Computed values

| Formula | Symmetry | Case | Method | Remark | Distance from Se to Zn (the 3 nearest Zn) [Å] | Stretching force constant between Se and Zn (the 3 nearest Zn) [eV/Å²] | Distance from Se to Ga (the nearest Ga) [Å] | Stretching force constant between Se and Ga (the nearest Ga) [eV/Å²] |
|---|---|---|---|---|---|---|---|---|
| ZnInGaO4 | R3m | selenium dopant on an oxygen site (SeO), ordered crystal model, uncharged defect, O site in a 1 Ga/3 Zn coordination shell | HSE | its small supercell probably lowers the symmetry | 2.31 | 8.0 | 2.35 | 7.9 |